A chlorine atom occupying a carbon lattice site in 3C-SiC (charge +3, no free-carrier scattering, 1e20 defects/cm³) was studied in r2SCAN + T-matrix and Boltzmann transport (remark: this method missed its lab check on dopants that give free carriers; may not be converged in the phonon mesh), where its lattice thermal conductivity at 300 K (with only the defect's mass change) equals 368 W/(m K).
A germanium atom occupying a boron lattice site in c-BN (charge +1, no free-carrier scattering) was studied in PBEsol (partly with r2SCAN force constants) + T-matrix and Boltzmann transport (remark: the same calculation in r2SCAN missed its lab check on dopants that give free carriers; the defect's scattering is probably a little low; from a small supercell, whose images affect the defect strongly), where its lattice thermal conductivity at 300 K (1e17 defects/cm³) equals 864 W/(m K), its lattice thermal conductivity at 300 K (1e18 defects/cm³) equals 829 W/(m K), its lattice thermal conductivity at 300 K (1e19 defects/cm³) equals 676 W/(m K), its lattice thermal conductivity at 300 K (1e20 defects/cm³) equals 360 W/(m K) and its lattice thermal conductivity at 300 K (1e21 defects/cm³) equals 111 W/(m K).
A fluorine atom occupying an arsenic lattice site in cubic BAs (space group F-43m) (neutral, F relaxed off the site, 1e20 defects/cm³) was studied in HSE06 (partly with r2SCAN force constants) + T-matrix and Boltzmann transport (remark: the same calculation in r2SCAN missed its lab check; from a small supercell, whose images affect the defect strongly), where its lattice thermal conductivity at 300 K (free paths limited by boundaries to 20 nm) equals 16.0 W/(m K), its lattice thermal conductivity at 300 K (free paths limited by boundaries to 100 nm) equals 33.4 W/(m K) and its lattice thermal conductivity at 300 K (free paths limited by boundaries to 1000 nm) equals 52.8 W/(m K).
A gadolinium atom occupying an aluminum lattice site in α-Al2O3 (space group R-3c) (neutral, 1e20 defects/cm³, averaged over directions) was studied in HSE06 (partly with r2SCAN force constants) + T-matrix and Boltzmann transport (remark: the same calculation in r2SCAN missed its lab check; may not be converged in the phonon mesh), where its lattice thermal conductivity at 300 K (free paths limited by boundaries to 20 nm) equals 10.3 W/(m K), its lattice thermal conductivity at 300 K (free paths limited by boundaries to 100 nm) equals 15.0 W/(m K) and its lattice thermal conductivity at 300 K (free paths limited by boundaries to 1000 nm) equals 20.3 W/(m K).
Within HSE06 (partly with r2SCAN force constants) + T-matrix and Boltzmann transport, an interstitial nickel atom in monoclinic HfO2 (charge +2, no free-carrier scattering, averaged over directions) (remark: the same calculation in r2SCAN missed its lab check on dopants that give free carriers; the defect's scattering is probably a little low; the host's anharmonic force constants fit less well than usual) is found to have a lattice thermal conductivity at 300 K (1e17 defects/cm³) of 13.1 W/(m K), a lattice thermal conductivity at 300 K (1e18 defects/cm³) of 13.0 W/(m K), a lattice thermal conductivity at 300 K (1e19 defects/cm³) of 12.8 W/(m K), a lattice thermal conductivity at 300 K (1e20 defects/cm³) of 11.3 W/(m K) and a lattice thermal conductivity at 300 K (1e21 defects/cm³) of 6.66 W/(m K).
Within r2SCAN + T-matrix and Boltzmann transport, a platinum atom occupying a gallium lattice site in alpha-GaN (neutral, 3 unpaired electrons, 1e20 defects/cm³) (remark: this method missed its lab check; leaves out scattering by the defect's spin or reorientation) is found to have a lattice thermal conductivity at 300 K (perpendicular to c) of 93.1 W/(m K) and a lattice thermal conductivity at 300 K (along c) of 93.9 W/(m K).
Within PBEsol (partly with r2SCAN force constants) + T-matrix and Boltzmann transport, Ta on Ga's site in alpha-Ga2O3 (space group R-3c) (charge +2, no free-carrier scattering, 1e20 defects/cm³, averaged over directions) (remark: the same calculation in r2SCAN missed its lab check on dopants that give free carriers) is found to have a lattice thermal conductivity at 300 K (with only the defect's mass change) of 13.2 W/(m K).
Ga on In's site in zinc-blende InP (space group F-43m) (neutral) was studied in HSE06 (partly with r2SCAN force constants) + T-matrix and Boltzmann transport (remark: the same calculation in r2SCAN missed its lab check), where its lattice thermal conductivity at 300 K (1e17 defects/cm³) equals 71.7 W/(m K), its lattice thermal conductivity at 300 K (1e18 defects/cm³) equals 71.1 W/(m K), its lattice thermal conductivity at 300 K (1e19 defects/cm³) equals 66.4 W/(m K), its lattice thermal conductivity at 300 K (1e20 defects/cm³) equals 45.2 W/(m K) and its lattice thermal conductivity at 300 K (1e21 defects/cm³) equals 19.9 W/(m K).
Within r2SCAN + T-matrix and Boltzmann transport, a scandium atom occupying an indium lattice site in ZnInGaO4 (space group R3m) (ordered model, neutral, 1e20 defects/cm³) (remark: this method missed its lab check; the real, disordered material conducts heat much less well) is found to have a lattice thermal conductivity at 300 K (perpendicular to c) of 25.7 W/(m K) and a lattice thermal conductivity at 300 K (along c) of 18.9 W/(m K).
B on Ga's site in zinc-blende GaAs (space group F-43m) (neutral) was studied in r2SCAN + T-matrix and Boltzmann transport (remark: this method missed its lab check), where its lattice thermal conductivity at 300 K (1e17 defects/cm³) equals 42.5 W/(m K), its lattice thermal conductivity at 300 K (1e18 defects/cm³) equals 42.3 W/(m K), its lattice thermal conductivity at 300 K (1e19 defects/cm³) equals 40.4 W/(m K), its lattice thermal conductivity at 300 K (1e20 defects/cm³) equals 30.8 W/(m K) and its lattice thermal conductivity at 300 K (1e21 defects/cm³) equals 15.2 W/(m K).
Within PBEsol (partly with r2SCAN force constants) + T-matrix and Boltzmann transport, interstitial Al in C (space group Fd-3m) (charge +2, 1 unpaired electron, no free-carrier scattering) (remark: the same calculation in r2SCAN missed its lab check on dopants that give free carriers; leaves out scattering by the defect's spin or reorientation; rough, as it's largely extrapolated to long waves; from a small supercell, whose images affect the defect strongly) is found to have a lattice thermal conductivity at 300 K (1e21 defects/cm³) of 204 W/(m K).
A germanium atom occupying a magnesium lattice site in MgO (space group Fm-3m) (charge +2, no free-carrier scattering, 1e20 defects/cm³) was studied in PBEsol (partly with r2SCAN force constants) + T-matrix and Boltzmann transport (remark: the same calculation in r2SCAN missed its lab check on dopants that give free carriers; the defect's scattering is probably a little low), where its lattice thermal conductivity at 300 K (free paths limited by boundaries to 20 nm) equals 16.8 W/(m K), its lattice thermal conductivity at 300 K (free paths limited by boundaries to 100 nm) equals 25.8 W/(m K) and its lattice thermal conductivity at 300 K (free paths limited by boundaries to 1000 nm) equals 34.2 W/(m K).
An interstitial fluorine atom in zinc-blende InAs (charge -1, no free-carrier scattering, 1e20 defects/cm³) was studied in r2SCAN + T-matrix and Boltzmann transport (remark: this method missed its lab check on dopants that give free carriers; the defect's scattering is probably a little low; the host's gap nearly or wholly closes in this functional), where its lattice thermal conductivity at 300 K (free paths limited by boundaries to 20 nm) equals 2.79 W/(m K), its lattice thermal conductivity at 300 K (free paths limited by boundaries to 100 nm) equals 5.65 W/(m K) and its lattice thermal conductivity at 300 K (free paths limited by boundaries to 1000 nm) equals 11.0 W/(m K).
Within r2SCAN + T-matrix and Boltzmann transport, a niobium atom occupying a silicon lattice site in zinc-blende GeSi (ordered model, charge -1, 2 unpaired electrons, no free-carrier scattering, 1e20 defects/cm³) (remark: this method missed its lab check on dopants that give free carriers; leaves out scattering by the defect's spin or reorientation; the real, disordered material conducts heat much less well) is found to have a lattice thermal conductivity at 300 K (with only the defect's mass change) of 72.0 W/(m K) and a lattice thermal conductivity at 300 K (with only the defect's force-constant change) of 50.1 W/(m K).
Within HSE06 (partly with r2SCAN force constants) + T-matrix and Boltzmann transport, an interstitial silicon atom in diamond-cubic Ge (space group Fd-3m) (neutral, 1e20 defects/cm³) (remark: the same calculation in r2SCAN missed its lab check; from a small supercell, whose images affect the defect strongly) is found to have a lattice thermal conductivity at 300 K (with only the defect's force-constant change, as if it had no mass) of 37.8 W/(m K).
A carbon atom occupying a silicon lattice site in beta-Si3N4 (neutral, averaged over directions) was studied in HSE06 (partly with r2SCAN force constants) + T-matrix and Boltzmann transport (remark: the same calculation in r2SCAN missed its lab check; this method makes the pure crystal's conductivity far too high), where its lattice thermal conductivity at 300 K (1e17 defects/cm³) equals 204 W/(m K), its lattice thermal conductivity at 300 K (1e18 defects/cm³) equals 203 W/(m K), its lattice thermal conductivity at 300 K (1e19 defects/cm³) equals 197 W/(m K), its lattice thermal conductivity at 300 K (1e20 defects/cm³) equals 156 W/(m K) and its lattice thermal conductivity at 300 K (1e21 defects/cm³) equals 79.6 W/(m K).
Within r2SCAN + T-matrix and Boltzmann transport, a lithium atom occupying an indium lattice site in bixbyite In2O3 (C2-symmetric In site, charge -2, no free-carrier scattering) (remark: this method missed its lab check on dopants that give free carriers; the defect's scattering is probably a little low; the change in the bonds probably reaches beyond the atoms calculated; rough, as an atom is too loosely held to be harmonic) is found to have a lattice thermal conductivity at 300 K (1e17 defects/cm³) of 13.4 W/(m K), a lattice thermal conductivity at 300 K (1e18 defects/cm³) of 13.4 W/(m K), a lattice thermal conductivity at 300 K (1e19 defects/cm³) of 13.1 W/(m K), a lattice thermal conductivity at 300 K (1e20 defects/cm³) of 10.9 W/(m K) and a lattice thermal conductivity at 300 K (1e21 defects/cm³) of 6.05 W/(m K).
Within r2SCAN + T-matrix and Boltzmann transport, Mn on Si's site in diamond cubic Si (space group Fd-3m) (neutral, 3 unpaired electrons) (remark: this method missed its lab check; leaves out scattering by the defect's spin or reorientation; rough, as its electronic state depends on the k-points; sensitive to a small gap between the defect's levels) is found to have a lattice thermal conductivity at 300 K (1e17 defects/cm³) of 160 W/(m K), a lattice thermal conductivity at 300 K (1e18 defects/cm³) of 141 W/(m K), a lattice thermal conductivity at 300 K (1e19 defects/cm³) of 96.9 W/(m K) and a lattice thermal conductivity at 300 K (1e20 defects/cm³) of 39.0 W/(m K).
Within r2SCAN + T-matrix and Boltzmann transport, a tungsten atom occupying an aluminum lattice site in cubic AlAs (charge +1, 2 unpaired electrons, no free-carrier scattering, 1e20 defects/cm³) (remark: this method missed its lab check on dopants that give free carriers; the defect's scattering is probably a little low; leaves out scattering by the defect's spin or reorientation) is found to have a lattice thermal conductivity at 300 K (with only the defect's force-constant change) of 68.8 W/(m K).
Within HSE06 (partly with r2SCAN force constants) + T-matrix and Boltzmann transport, an arsenic atom occupying an aluminum lattice site in wurtzite AlN (neutral, 1e20 defects/cm³, averaged over directions) (remark: the same calculation in r2SCAN missed its lab check) is found to have a lattice thermal conductivity at 300 K (free paths limited by boundaries to 20 nm) of 27.2 W/(m K), a lattice thermal conductivity at 300 K (free paths limited by boundaries to 100 nm) of 52.4 W/(m K) and a lattice thermal conductivity at 300 K (free paths limited by boundaries to 1000 nm) of 76.8 W/(m K).
Within HSE06 (partly with r2SCAN force constants) + T-matrix and Boltzmann transport, a tungsten atom occupying a boron lattice site in zinc-blende BP (charge +1, 2 unpaired electrons, no free-carrier scattering, 1e20 defects/cm³) (remark: the same calculation in r2SCAN missed its lab check on dopants that give free carriers; leaves out scattering by the defect's spin or reorientation; from a small supercell, whose images affect the defect strongly) is found to have a lattice thermal conductivity at 300 K (with only the defect's mass change) of 133 W/(m K) and a lattice thermal conductivity at 300 K (with only the defect's force-constant change) of 192 W/(m K).
Within PBEsol (partly with r2SCAN force constants) + T-matrix and Boltzmann transport, a magnesium atom occupying a beryllium lattice site in wurtzite BeO (space group P63mc) (neutral, 1e20 defects/cm³) (remark: the same calculation in r2SCAN missed its lab check) is found to have a lattice thermal conductivity at 300 K (perpendicular to c) of 205 W/(m K) and a lattice thermal conductivity at 300 K (along c) of 215 W/(m K).
Within r2SCAN + T-matrix and Boltzmann transport, a phosphorus atom occupying an indium lattice site in wurtzite InN (space group P63mc) (charge +2, no free-carrier scattering, 1e20 defects/cm³, averaged over directions) (remark: this method missed its lab check on dopants that give free carriers; the defect's scattering is probably a little low) is found to have a lattice thermal conductivity at 300 K (free paths limited by boundaries to 20 nm) of 8.71 W/(m K), a lattice thermal conductivity at 300 K (free paths limited by boundaries to 100 nm) of 17.8 W/(m K) and a lattice thermal conductivity at 300 K (free paths limited by boundaries to 1000 nm) of 33.7 W/(m K).